DFT results

Q: What does DFT-LDA give for hydrogen bromide in I4mm (remark: doubtful: it includes the strain energy of another functional's geometry)?
A: The energy difference ΔE with respect to the Cmc21 phase is 71.95 meV/atom.

Task: estimate the PET-MAD-S 1.6 (machine-learned potential) result for BiPd in Pm-3m.
Answer: energy difference ΔE with respect to the Cmc21 phase 84.95 meV/atom

Q: What does rev-vdW-DF2 give for alpha-tin monoxide in P4/nmm (input structure: Cmce, No. 64)?
A: The energy difference ΔE with respect to the Cmc21 phase is -118.7 meV/atom.